Calculated properties

Calculations on B on Ga's site next to interstitial F in wurtzite GaN (P63mc) (charge -1, C3v symmetry, local vibrational mode: the 2nd highest of 7) with DFT-r2SCAN yield a ¹¹B→¹⁰B isotope shift of the harmonic frequency for the defect's B atom of 3.9 cm⁻¹ and a harmonic ¹⁴N → ¹⁵N isotope shift for an N atom 2.16 Å from the defect F atom of -6.4 cm⁻¹.

Calculations on a Ga atom (bonded to 4 O; 3.54 Å from the defect) at an O vacancy with one H 3.4 Å away (charge -1; as H on metal; the missing O was bonded to 3 In and 1 Zn; the metals nearest to the vacant site are Ga at 1.6 Å, In at 1.7 Å, In at 2.4 Å, Zn at 3.0 Å and In at 3.6 Å) in amorphous oxide with a metal composition of In:Ga:Zn = 2:1:1 with DFT-r2SCAN (remark: such values missed their lab check; a learned potential made the glass; metals trap two of the electrons, and in HSE06 such forms are almost never as stable as charge +1) yield a ⁷¹Ga C_Q of -11.1 MHz and an electric field gradient asymmetry parameter of 0.54.

Calculations on one Ca atom on a free-standing 1H-MoTe₂ sheet with an isolated Mo vacancy (where it lands) with r2SCAN+rVV10 (remark: this method missed its lab check) yield an atom–sheet distance, measured from the sheet's mid-plane of 3.59 Å.

With LAK on r2SCAN geometries, we obtain for an In atom (bonded to 4 O; 3.69 Å from the defect) at an O vacancy holding one H (charge +1; as H on metal; the missing O was bonded to 2 In and 2 Zn; nearest metals Zn at 1.9 Å, In at 2.2 Å, In at 2.4 Å, Zn at 2.7 Å and Zn at 3.6 Å) in amorphous In-Zn mixed oxide with a molar In-to-Zn ratio of 1:5 (remark: such values missed their lab check, which had only other elements; a learned potential made the glass) a ¹¹⁵In quadrupolar coupling constant C_Q of -215 MHz.